Simulation summary

Compound, Symmetry, System, Theory, Remark, Result
Y2C electride, R-3m, -, GGA-PBEsol, -, density of states within about 0.4 eV of the Fermi level 0.820 states/eV per atom
HfTi3CrN4, Cm, -, HSE06, doubtful: it includes the strain energy of another functional's geometry, energy of mixing from Ti4CrN4 and Hf4CrN4 in the I4/m structure 22.07 meV/atom
CdI2-type CoBr2, -, "ultrathin sheet, number of layers: 1", LDA, -, magnetic moment 1.00 μB per atom
Sr3Cr2O8, C2, -, LDA, -, density of states within about 0.4 eV of the Fermi level 0.392 states/eV per atom; spin polarisation near the Fermi level 92.11 %; largest spin moment on one atom 0.825 μB
KNaTl2O2, Cm, -, WC, -, calculated band gap 0.96 eV
TiTa2NbMo4, R-3m, "(11-20) facet, 11.3 Å slab", r²SCAN, -, mean distance to the nearest neighbour 2.726 Å; distance between the film's outermost nuclei 9.023 Å; shortest distance between two atoms 2.680 Å
β-KBH4, -, "(001) facet, 16.3 Å slab", PBEsol+D3(BJ), doubtful: it includes the strain energy of another functional's geometry, surface energy 0.28 J/m²
Pt5Cu2Ga, Pbam, -, HSE12s, -, density of states within about 0.4 eV of the Fermi level 0.394 states/eV per atom
Cs2SnCl2I2, I4/mmm, -, GGA-PBEsol, without LO-TO splitting, highest zone-center phonon 112 cm⁻¹
Hf5NbIn2, C2/m, -, r²SCAN, -, lattice constant a 6.181 Å; lattice constant b 6.180 Å; lattice constant c 9.566 Å
Hf3PtCu2Zn3, P-62m, "(10-10) surface, 5.9 Å film", GAM, doubtful: it includes the strain energy of another functional's geometry, surface energy 2.29 J/m²
TiWNi2Si2, P2_1/m, "(010) facet, 9.0 Å slab", HSE06, -, work function 4.69 eV
Li2PdTeO6, R3, "neutral Te interstitial, 40-atom cell", r²SCAN, -, largest shift of a host atom 1.878 Å
ScNiAl4, P21/m, "(110) surface, 11.4 Å film", r2SCAN+rVV10, -, surface energy 1.88 J/m²
RhNiCu4, P4/mmm, "(110) surface, 5.4 Å film", LDA, doubtful, surface energy 2.62 J/m²
Mg12InSn3, P4/mmm, "neutral tin antisite on the magnesium site (Sn_Mg) (site 3 of 5), 32-atom supercell, elemental reference states", HSE06, doubtful: it includes the strain energy of another functional's geometry, formation energy 0.32 eV